Simulation summary

B2GP-PLYP-D3(BJ)//ωB97X-D3(BJ) predicts that gaseous Si(iPr)F2 (name: difluoro(isopropyl)silicon) has an adiabatic electron affinity of 1.59 eV. HSE06 gives V_O defect in amorphous In-Ga oxide, In/Ga = 2/1 (independent structural model 1 with 180 atoms) (remark: a learned potential made the glass; not checked against measurements; the RPA puts such levels lower in energy) a thermodynamic (+2/0) level measured downwards from the conduction band minimum, with the site optimized separately for each charge state of -0.51 eV. rev-vdW-DF2 gives the dissociation of adsorbed Si3H8 into adsorbed SiH3SiHSiH3 and H on the Co/Si-terminated CoSi2(110) surface (remark: this method missed its lab check; a lower path, on which other bonds change too, may exist; it probably has a faster way to split; only an estimate, as no saddle converged; a reactant or product has no intact minimum) a TS energy vs. gas-phase reactant of -0.28 eV. HSE06 + transition-state theory with r2SCAN prefactors gives interstitial H in amorphous InGaZnO4 (cooled at 3 K/ps) (168-atom sample no. 6) (remark: a learned potential made the glass; the activation energy is too high, to judge by measurements) an activation energy of diffusion for the defect in the +1 charge state, 100–400 °C of 1.55 eV and a log10 of the frequency factor D_0 for diffusion in cm²/s, charge +1, 100–400 °C of -0.7. harmonic transition-state theory on RPBE//rev-vdW-DF2 gives the reaction H2* → 2 H* on Ru(0001) precovered with 1.3 PhEt per nm² (1.59 nm² cell, PhEt: ethylbenzene) a base-10 logarithm of the forward reaction rate constant in s⁻¹ at 200 °C of 11.6, a base-10 logarithm of the forward reaction rate constant in s⁻¹ at 300 °C of 12.0, a base-10 logarithm of the forward reaction rate constant in s⁻¹ at 400 °C of 12.2, a common logarithm of the rate constant of the back reaction in s⁻¹ per site, at 300 °C and unit coverages of 7.3 and a log10 of the reactive sticking coefficient at 300 °C, neglecting site blocking by the layer of -0.5. ωB97M-V/SMD//B3LYP-D4 gives the second intermediate in the aqueous cleavage of the Ge-Ge bond of GeH(GeH3)(OH)-GeH3 (a cluster model of germanium) by OH⁻ (3 further explicit waters, etchant at 1 mol/L, associative path; at this point: with the bond broken and a new group on the center) an IAO partial charge of the central Ge of 1.02 e and a charge of the departing Ge atom in the intrinsic atomic orbital basis of -0.39 e. ωB97M-V/SMD//B3LYP-D4 gives the first transition state in the aqueous cleavage of the In-O bond of In(OH)2(H2O)-OIn(OH)2(H2O) (a cluster model of In2O3) by H2O2 (keeping its O-O bond) (3 further explicit waters, etchant at 1 mol/L, a path on which the metal first binds the new group; at this point: In-O forms) a Wiberg bond index of the In–O bond to the leaving group of 0.40, an IAO partial charge of the central In of 1.59 e, a charge of the departing O atom in the intrinsic atomic orbital basis of -0.90 e and a Wiberg index of the developing In···O bond of 0.07. r2SCAN predicts that an O atom (bonded to 3 In and 1 Zn; 3.84 Å from the defect) at interstitial H (charge -1; as H on metal; nearest metals In at 1.8 Å, Zn at 2.1 Å, In at 2.6 Å, Zn at 2.8 Å and In at 3.0 Å) in non-crystalline In–Ga–Zn oxide with [In]:[Ga]:[Zn] = 4:1:1 (remark: not checked against measurements; a learned potential made the glass; usually not the lowest form at this charge; without the cell's charged background, about 0.2 eV higher per unit of positive charge; with the core hole its sign may differ) has an initial-state ΔBE(O 1s) vs. the O mean in the defect-free film of 0.07 eV and an initial-state oxygen 1s core-electron binding energy minus that of the same atom without the defect of -0.04 eV. B2GP-PLYP-D3(BJ)//ωB97X-D3(BJ) predicts that the gas-phase dissociative electron attachment e⁻ + In(MeCp)Me → InMe + MeCp⁻ (remark: not checked against measurements) has a 0 K thermochemical limit for the reaction of -0.47 eV. r2SCAN+rVV10 predicts that the reaction HfCl4 → HfCl3* + Cl* at a full inhibitor layer of trimethoxy(phenyl)silane (bound by SiPh(OMe)3 → SiC9H13O3* + ½ H2; 1.3 per nm²) on W (110), bare (lateral cell area: 1.48 nm²) has a Bader charge on the reacting W atom in the transition state of 0.14 e, a Bader charge on the reacting Hf atom in the transition state of 1.92 e and a Bader charge on the reacting Cl atom in the transition state of -0.65 e. transition-state theory on rev-vdW-DF2//r2SCAN+rVV10 gives (cyclopentadienyl)indium adsorbed on a full inhibitor layer of (dimethylamino)trimethylsilane (bound by SiMe3(NMe2) + H* → SiC3H9* + C2H7N; 2.8 per nm²) on amorphous SiO2 with 4.1 OH/nm² (10 Pa gas pressure, 1.45 nm² cell) (remark: not checked against measurements; one patch of a glass that a learned potential made; the slab has a lower form; with estimated vibrations) a log10 of the fractional coverage of physisorbed or chemisorbed intact molecules in equilibrium with the gas at 250 °C, not counting reactions of -9.3. transition-state theory on ωB97M-V//r2SCAN+rVV10 predicts that the reaction N-H* + HfCl4 → N-HfCl3* + HCl at a full inhibitor layer of trichloro(propyl)silane (bound by Si(nPr)Cl3 + H* → SiC3H7Cl2* + HCl; 2.6 per nm²), less one molecule per cell, on amorphous Si3N4 with 4.3 NH2 and 4.3 NH per nm² (1.16 nm² cell, gas at 10 Pa) (remark: not checked against measurements; an unconfirmed saddle; its edge-sharing tetrahedra may be unusually reactive; one patch of a glass that a learned potential made; the slab has a lower form; with estimated vibrations) has a log10(k/s⁻¹) from the adsorbed state at 250 °C of -0.4. B3LYP-D4/C-PCM gives the intermediate in the aqueous cleavage of the Si-O bond of Si(OH)3-OTi(OH)3 (a cluster model of a silicate of Ti) by F⁻ (3 further explicit waters, etchant at 1 mol/L, associative path; at this point: adduct) a r(Si–O_leaving) of 1.724 Å, an interatomic distance between Si and F in the new bond of 1.755 Å and an entering group–reaction centre–leaving group bond angle of 180 degrees. PBEsol + Boltzmann transport predicts that flat, uncovered fcc-Cu(332) surface without adsorbates (p(1×1) cell) (remark: the same calculation in r2SCAN missed its lab check) has a diffuse scattering fraction 1 - p (0 for specular scattering) of 0.321, a ⟨Δρ·d⟩ per surface, average over current directions, thick film of 3.78 μΩ cm nm, an excess resistivity × film thickness per surface, thick-film limit, for current flow along [1-10] of 1.90 μΩ cm nm, an excess resistivity × film thickness per surface, thick-film limit, for current flow along [11-3] of 5.67 μΩ cm nm, a drift-momentum loss fraction 1 − p on electron scattering, as calculated before relaxation (specular = 0) of 0.319 and a (ρ − ρ_bulk)·d per surface of a thick film in the fully diffuse limit of 11.77 μΩ cm nm. PBE0-D3(BJ)/SMD//B3LYP-D4 with no outer waters and a literature proton hydration energy predicts that the aqueous-phase deprotonation reaction [NbO(OH)(H2O)4]²⁺ → [NbO(OH)2(H2O)3]⁺ + H⁺ (remark: the same calculation in ωB97M-V/SMD missed its lab check; the method's mean absolute error on like measurements is 4.1 log units) has an ionisation constant pKa at 25 °C of -8.1. r2SCAN+rVV10 gives H_O at the 180° domain wall on (010) in polar orthorhombic HfO2 (space group Pca2_1) (opposite tetragonal-mode signs in the two domains, no polar-layer offset (locally Pbca), q = +1, defect at nonpolar parent coordinates (0.25, 0.75, 0.25), 3-coordinate O site, 53 Å² of DW per defect, DW motion with O crossing the cation plane) (remark: not checked against measurements; uncorrected for its images' field, which can attract the wall) a barrier to the wall stepping through the defect in the more favorable direction of 0.782 eV, an energy barrier for the domain wall to step through the defect in the harder direction of 0.868 eV, an overall barrier to wall passage through the defect, lower-barrier direction of 0.976 eV and a highest overall energy barrier for domain-wall motion past the defect in the harder direction of 0.977 eV. PBEsol in Quantum ESPRESSO on r2SCAN+rVV10 geometries predicts that a free-standing (011) film of 8 cation layers cut from monoclinic (P21/c) ZrO2 (at +1.5% biaxial strain, bare) (remark: not checked against measurements) has a surface energy (mean of both faces, relative to the equally strained crystal) of 1.44 J m⁻². r2SCAN-D4/SMD//B3LYP-D4 predicts that the Si-N cleavage reaction in silicon nitride wet etching by aqueous HF2⁻ (model cluster Si(NH2)2(OH)-N(SiH3)2) (microsolvated by 3 extra waters, 1 mol/L etchant, associative route) (remark: this method missed its lab check) has a G(reactant complex) − G(separated reactants) at 25 °C of 4.0 kJ/mol, a relative Gibbs energy of TS1 (Si-F formation, 25 °C, separated reactants taken as zero) of 31.0 kJ/mol, a free energy of intermediate 1 (adduct) at 25 °C with respect to the separated reactants of -23.3 kJ/mol, a Gibbs free energy of the second intermediate (adduct) relative to the separated reactants at 25 °C of 14.4 kJ/mol, a ΔG(separated reactants → H-transfer TS3) at 25 °C of 30.7 kJ/mol and a ΔG(INT3, adduct) vs. separated reactants at 25 °C of 26.6 kJ/mol. PBE0-D3(BJ)//ωB97X-D3(BJ) predicts that dissociative electron attachment to gas-phase Si(CF3)Cl2 yielding Cl⁻ and Si(CF3)Cl (remark: not checked against measurements) has a 0 K thermochemical limit for the reaction of -0.11 eV. BEEF-vdW on rev-vdW-DF2 geometries gives an ordered monolayer of the phosphonic acid C10H6F17O3P (R-PO(OH)2 → RPO3* + H2, R = 1H,1H,2H,2H-perfluorodecyl) on bare (100)-oriented TiN surface (remark: not checked against measurements; a small difference, which magnifies errors) an energy change per molecule added on taking the packing density from 2.80 to 3.20 per nm² (negative if energy is released) of -3.4 eV and an energy change per molecule added on taking the packing density from 3.20 to 3.74 per nm² (negative if energy is released) of -2.1 eV. r2SCAN gives substitutional Ag (Ag_Ge) in diamond-cubic germanium (μ_tot(q = +1) = 0 μB, μ_tot(q = 0) = 1 μB) (remark: the spin is unsure; depends on the cell's size; such values missed their lab check) a ΔE_rel at q = +1, initial geometry q = 0 of 0.02 eV, a dimensionless Huang–Rhys coupling constant S for the defect relaxing in charge state +1 from its charge 0 geometry of 3.5, an effective vibrational energy ħΩ of the charge +1 state along the +1/0 configuration coordinate of 7 meV, a ΔE_rel at q = 0, initial geometry q = +1 of 0.02 eV, a dimensionless Huang–Rhys coupling constant S for the defect relaxing in charge state 0 from its charge +1 geometry of 2.8 and an effective vibrational energy ħΩ of the charge 0 state along the +1/0 configuration coordinate of 8 meV. LDA on r2SCAN+rVV10 geometries predicts that an unsupported (0001) slab of corundum-type α-Al2O3 (space group R-3c) containing 8 cation layers (reference cell for hkl: 4.8 × 4.8 × 13.0 Å, adsorbate loading per face: 3 H2O per 20 Å²) (remark: the same calculation in r2SCAN+rVV10 missed its lab check) has a surface energy (mean of both faces, relative to the crystal and free H2O at 0 K) of -1.58 J m⁻² and an energy of adsorption on the initially bare film, per H2O (negative when energetically favoured) of -1.464 eV. r2SCAN on HSE06 geometries predicts that the Sn-vacancy pair (Sn_Zn–Vac_Zn) in wurtzite zinc(II) oxide (P63mc, no. 186) (charge +1, spin 1/2, about C1 symmetry, nucleus: O with 4 Zn at 1.96 to 1.99 Å, 3.0 Å from the atom with the most spin) (remark: in a test radical the isotropic part was over 25% off the all-electron value) has an isotropic hyperfine parameter a for ¹⁷O of -5.53 MHz and an anisotropic ¹⁷O hyperfine coupling constant b (A∥ = a + 2b) of -8.04 MHz. LC-ωPBE-D3(BJ)/SMD//B3LYP-D4 with no outer waters gives the aqueous conversion of [Co(C2H6O7P2)(H2O)4]⁺ (octahedral, singlet, ligand bound by 2 phosphoryl O, protonated at alcohol O and phosphoryl O ×2) to [Co(C2H6O7P2)(H2O)3]⁺ (octahedral, quintet, ligand bound by 1 alcohol O and 2 phosphoryl O, protonated at phosphoryl O ×3) (balanced by liquid water; ligand, in any protonation state: 1-hydroxyethane-1,1-diphosphonate) (remark: not checked against measurements) a change in standard Gibbs free energy at 25 °C of 7.1 kJ/mol. HSE06 on r2SCAN geometries predicts that an O atom (bonded to 1 In and 2 Ga; 2.70 Å from the defect) at interstitial H (charge -1; as a hydroxyl; nearest metals Ga at 2.3 Å, In at 2.6 Å, In at 2.7 Å, Ga at 2.7 Å and In at 2.9 Å) in non-crystalline In–Ga–Zn oxide with [In]:[Ga]:[Zn] = 2:2:1 (remark: such values missed their lab check; a learned potential made the glass; the structure isn't a minimum in HSE06; metals trap two of the electrons, and in HSE06 such forms are almost never as stable as charge +1) has a NQCC C_Q for ¹⁷O of 5.33 MHz. HSE06 + Boltzmann transport with a constant relaxation time predicts that tetragonal B4LaOs4 (P42/n, no. 86) (DFT-r2SCAN optimised crystal structure) (remark: the same calculation in r2SCAN missed its lab check on Hall coefficients for a constant mean free path) has an ordinary R_H (B ∥ a, B → 0, 295 K) of 5.44 ×10⁻¹⁰ m³/C, a normal Hall coefficient at 295 K in a weak magnetic field parallel to c (negative for n-type conduction) of 4.82 ×10⁻¹⁰ m³/C and an orientation-averaged normal Hall coefficient at 295 K (low field, negative for n-type conduction) of 5.23 ×10⁻¹⁰ m³/C. ωB97X-D3(BJ) gives gaseous InH(NH2)⁺ (singlet, cation of: amidohydridoindium) (remark: a structure keeps a stray imaginary mode) a stockholder (Hirshfeld) charge on In of 1.03 e, a Hirshfeld charge of the lone H atom attached to the central In atom of 0.00 e and a net Hirshfeld charge on the amido (NH2) group of -0.03 e. HISS gives regular In-O bonding site near the all-amorphous interface of HfO2 on InGaZn4O7 (0.7 Å into the amorphous InGaZn4O7 from interface 2, total charge 0, reaction: among the atoms of In-O + H2O, a step that breaks Zn-O, O-Hf, Hf-O, Hf-O and O-H and forms In-O, Zn-O, Hf-O and O-H) (remark: one path at one site in one model; not checked against measurements) a ΔE_rxn of 0.19 eV. vdW-DF2 predicts that HNEtMe adsorbed on bare Co(0001) (non-dissociative adsorption, θ = 1.19 nm⁻²) (remark: the same calculation in r2SCAN+rVV10 missed its lab check) has a binding energy to the surface (negative if bound) of -0.76 eV. HSE06 predicts that Ta replacing C (Ta_C) in 4H-carborundum (Wyckoff 2a site, 4-fold coordinated by Si, mean neighbour distance 1.89 Å) has a zero-phonon line (ZPL) for electron capture at q = +2 of 1.86 eV, a relaxation energy E_rel (electron capture, initial charge +2) of 0.42 eV, a mean phonon energy ħω for electron capture at q = +2 of 61 meV, a classical ΔE_b for nonradiative electron capture at charge +2 of 1.25 eV, a vertical emission energy for radiative electron capture by the +2 state of 1.44 eV and an emission FWHM at 300 K for electron capture in charge state +2 of 0.41 eV. r2SCAN on r2SCAN+rVV10 geometries predicts that the reaction Si-O + H2O → Si-OH + H-O of one molecule with one Si-O bond in phosphosilicate glass with one P to eight Si (modelled as Si32P4O74) (lowest found in a search over such bonds) (remark: the same calculation in r2SCAN+rVV10 missed its lab check on reaction energies; the glass is a bond-switching model) has an energy of reaction from the separated gas molecule and glass, negative when energetically favored of -0.67 eV. dielectric-dependent range-separated hybrid r2SCAN gives free-standing monolayer ZrNCl (β) (remark: such values missed their lab check) a VBM relative to the vacuum level of -7.97 eV.